Computed values

| compound | space group | method | remark | highest polar longitudinal optical phonon frequency [cm^-1] |
|---|---|---|---|---|
| calcium acetylide (CaC2) | I4/mmm | r²SCAN | - | 404 |
| β-Na2CuP2O7 | - | r²SCAN and HSE06 | - | 1236 |
| BiCrF6 | R-3 | r²SCAN+U and HSE06 | - | 631 |
| demicheleite-(Cl) (bismuth sulfide chloride) | - | r²SCAN and r²SCAN+rVV10 | - | 310 |
| MgBeSe2 | Cm | r²SCAN | - | 521 |
| rubidium manganese bromide (RbMnBr3) | P6_3cm | r²SCAN+U+rVV10 and HSE06 | - | 218 |
| Ba7Cl2F12 | P-6 | r²SCAN | - | 355 |
| Y2MnCrO6 | P21/c | r²SCAN+U and HSE06 | - | 712 |
| Mg8ZnN6 | P6_3/mcm | r²SCAN | has imaginary modes | 718 |
| BaMg2FeH8 | P-3m1 | r²SCAN | - | 1837 |
| orthorhombic antiperovskite Ba3SiO | - | r²SCAN and r²SCAN+rVV10 | - | 308 |
| SrB4O6F2 | P-1 | r²SCAN | - | 1515 |
| C2H5KN3O3PS2 | P-1 | r²SCAN and r²SCAN+rVV10 | - | 3500 |
| lithium triniobate (LiNb3O8) | C2/c | r²SCAN | - | 897 |
| TlAgI2 | I4/mcm | r²SCAN and r²SCAN+rVV10 | - | 122 |
| MgZn4S5 | P3m1 | r²SCAN | - | 421 |
| YInV2O8 | I-4m2 | r²SCAN | - | 967 |
| 6H-rubidium magnesium fluoride | - | r²SCAN | - | 535 |
| CuCNH2S2 | P2_12_12_1 | r²SCAN | - | 3532 |
| Ag2NiVS4 | P-42m | r²SCAN+U and HSE06 | - | 428 |
| CuAl2Si2O7F2 | Pnma | r²SCAN and HSE06 | - | 1068 |
| Ba2ZnO3 | C2/c | r²SCAN | - | 613 |
| V2O5 | Fdd2 | r²SCAN | - | 1105 |
| CrTa2O6 | P2_1/c | r²SCAN+U and HSE06 | - | 880 |
| CaCr2(PO4)2 | P-1 | r²SCAN+U and HSE06 | - | 1199 |
| CaCrF4 | I4/mcm | r²SCAN+U and HSE06 | - | 582 |
| Zn4TeSe2S | I-42m | r²SCAN | - | 312 |
| InAlN2 | Pna2_1 | r²SCAN | - | 801 |
| NaBa3NbO6 | R-3c | r²SCAN | - | 611 |
| Na2CuP | Cmcm | r²SCAN | - | 396 |
| MnZrSe3 | P21/m | r²SCAN+rVV10 and PBEsol+U | - | 257 |
| Cd5Te4S | R3m | r²SCAN and r²SCAN+rVV10 | - | 281 |